DFT results

Compound & Space group & Theory & γ$_{surf}$ [J/m²] \\
\hline
orthorhombic NiSO$_{4}$(111) slab & Pnma & r2SCAN+U & 0.73 \\
cubic La$_{2}$CuIn(331) slab & Fm$\bar{3}$m & PBEsol & 0.83 \\